First-principles data

NbAl3/c-BN(110) contact
functional: DFT-r2SCAN
interfacial energy: 3.39 J m-2

OsO2/Ge(111) contact
functional: DFT-r2SCAN
interfacial energy: -1.58 J m-2

HfAl3/SiGe(100) contact
functional: DFT-r2SCAN
interfacial energy: 0.76 J m-2

TiH2 on GaN(10-10)
functional: DFT-r2SCAN
interfacial energy: -0.53 J m-2

Hf2Ga3 on Ge(111)
functional: DFT-r2SCAN
interfacial energy: 0.91 J m-2

Hf3Si2/Si(100) contact, with interfacial Au
functional: DFT-r2SCAN
interfacial energy: 0.89 J m-2

VPd2 on β-Ga2O3(100)
functional: DFT-r2SCAN
interfacial energy: 0.75 J m-2

Pb/diamond(110) contact
functional: DFT-r2SCAN
interfacial energy: 4.30 J m-2